DFT results

SevenNet-0 (machine-learned potential) predicts that LaYAl₂O₆ (#155) has a formation energy of -3.3 eV/atom. r2SCAN gives SnSi₃O₈ (#12) (remark: doubtful: it includes the strain energy of another functional's geometry) a formation energy of -2.6 eV/atom. PBE gives TaWSi₄ (#65) (remark: doubtful: it includes the strain energy of another functional's geometry) a formation energy of -0.4 eV/atom. LDA predicts that Li₅AuCl₆ (#12) has a formation energy of -1.7 eV/atom. rev-vdW-DF2 predicts that HfGeO₄ (hafnium germanate) (#115) has a formation energy of -2.6 eV/atom. LDA gives RbNaPb₂I₆ (#123) a formation energy of -1.1 eV/atom. PBEsol gives In₄Al₂P₃Sb₃ (#8) a formation energy of -0.1 eV/atom. r2SCAN gives Ta₂VC₃ (#15) a formation energy of -0.7 eV/atom. r2SCAN predicts that TaNbSb₂O₁₀ (#6) has a formation energy of -2.2 eV/atom. PBEsol gives BAlAsSb (#25) a formation energy of 0.2 eV/atom. LDA gives B2 WMo (#221) a formation energy of 0.0 eV/atom. LAK predicts that Al₄PAs₃ (#25) has a formation energy of -0.6 eV/atom. PET-OMat-S (machine-learned potential) gives FePtPd₂Ni₄ (#25) a formation energy of 0.0 eV/atom. PET-MAD-S 1.6 (machine-learned potential) gives CuBiS2 (R3m) a formation energy of -0.2 eV/atom. As measured, CuBiS2 (Pnma) has a formation enthalpy of -138.2 kJ/mol, or -0.3581 eV/atom (298 K, EMF). PBE+D3(BJ) predicts that TiSnS₄ (#156) has a formation energy of -0.9 eV/atom. SevenNet-0 (machine-learned potential) predicts that Zr₄RuPt₃Si₄ (#6) has a formation energy of -1.1 eV/atom.